- amorphous Si3N4 with 4.3 NH2 and 4.3 NH per nm², reaction W(CO)6 → WC6O6* (in which the surface's Si-N bond parts), 1.16 nm² cell: r2SCAN+rVV10 (remark: one patch of a glass that a learned potential made; the slab has a lower form) Bader charge of the reacting Si atom at the transition state 3.13 e, Bader charge of the reacting N atom at the transition state -1.70 e, Bader charge of the reacting C atom at the transition state 0.91 e, Bader charge of the reacting O atom at the transition state -1.24 e
- amorphous In2O3, O atom (bonded to 3 In; 2.81 Å from the defect) at interstitial H (charge -1; as H on metal; nearest metals In at 1.9 Å, In at 2.0 Å, In at 2.8 Å, In at 2.8 Å and In at 3.3 Å): HSE06 on r2SCAN geometries (remark: such values missed their lab check; a learned potential made the glass; usually not the lowest form at this charge) quadrupole coupling C_Q of ¹⁷O 3.70 MHz